Task: estimate the LDA result for Zr3Mn3Co3Si2Ge in Imm2 (remark: doubtful: it includes the strain energy of another functional's geometry).
Answer: energy of mixing from ZrMnCoGe and ZrMnCoSi in the F-43m structure -0.416 meV/atom